DFT results

HfGeO₄ (space group P4̄m2, tetragonal) by SevenNet-0 (machine-learned potential) → ΔH_f -2.4 eV per atom